First-principles data

| Crystal | Symmetry | Functional | Remark | Result |
|---|---|---|---|---|
| Ga5NP3As | Imm2 | LDA | doubtful: it includes the strain energy of another functional's geometry | formation energy -0.32 eV atom⁻¹ |
| intermetallic ZrTiMo | No. 156 | PET-OMAD-S (machine-learned potential) | - | softest optical mode frequency at q = 0 (negative if unstable) 145.8 cm⁻¹ |